Formula, System, Method, Remark, Result
interstitial H in the Si4O5N2/Si(001) interface region, "0.5 Å into the Si from interface 2, bonded to 1 N at charge +1, bonded to 1 Si at charge -1", HISS, one site in one model; one charge is only metastable; its depth differs with its charge; the same calculation in HSE06 missed its lab check, (+1/0) charge transition level above the Si VBM 1.73 eV
Cl atom loss from gas-phase GaOCl⁻ to give GaO⁻, -, ωB97M-V//ωB97X-D3(BJ), not checked against measurements, dissociation energy (T = 0 K) 2.92 eV